DFT results

Formula & Theory & Remark & Result \\
\hline
bilayer with MgI$_2$ on top of ZrSeS & r2SCAN+rVV10 with HSE06 band edges & this method failed a lab check: barrier for holes & VBO (ZrSeS relative to MgI$_2$) 0.507 eV \\
bilayer with BiITe on top of BiOBr & r2SCAN+rVV10 with HSE06 band edges & this method failed a lab check: barrier for holes & VBO (BiOBr relative to BiITe) -2.15 eV \\
bilayer with antimonene on top of ZnPS$_3$ & r2SCAN+rVV10 with HSE06 band edges & this method failed a lab check: barrier for holes & VBO (ZnPS$_3$ relative to antimonene) -1.93 eV \\
GaS on BiITe & r2SCAN+rVV10 with HSE06 band edges & this method failed a lab check: barrier for holes & VBO (BiITe relative to GaS) 1.04 eV \\
bilayer with PtSe$_2$ on top of ZrSeS & r2SCAN+rVV10 with HSE06 band edges & this method failed a lab check: barrier for holes & VBO (ZrSeS relative to PtSe$_2$) -0.341 eV \\
bilayer with MoSe$_2$ on top of Bi$_2$Se$_3$ & r2SCAN+rVV10 with HSE06 band edges & this method failed a lab check: barrier for holes & VBO (Bi$_2$Se$_3$ relative to MoSe$_2$) -0.665 eV \\
bilayer with SnSe$_2$ on top of ZrSSe & r2SCAN+rVV10 with HSE06 band edges & this method failed a lab check: barrier for holes & VBO (ZrSSe relative to SnSe$_2$) 0.203 eV \\
bilayer with phosphorene on top of PtS$_2$ & r2SCAN+rVV10 with HSE06 band edges & this method failed a lab check: barrier for holes & VBO (PtS$_2$ relative to phosphorene) -1.40 eV \\
bilayer with PtSeS on top of WTeS & r2SCAN+rVV10 with HSE06 band edges & this method failed a lab check: barrier for holes & VBO (WTeS relative to PtSeS) 0.677 eV \\
bilayer with ZrS$_3$ on top of MoS$_2$ & r2SCAN+rVV10 with HSE06 band edges & this method failed a lab check: barrier for holes & VBO (MoS$_2$ relative to ZrS$_3$) 0.375 eV \\
ZrNBr on HfS2 & r2SCAN+rVV10 with HSE06 band edges & this method failed a lab check: barrier for holes & VBO (HfS$_2$ relative to ZrNBr) 0.102 eV \\
bilayer with InOBr on top of In2Se3-tet & r2SCAN+rVV10 with HSE06 band edges & this method failed a lab check: barrier for holes & VBO (In$_2$Se$_3$-tet relative to InOBr) 2.45 eV \\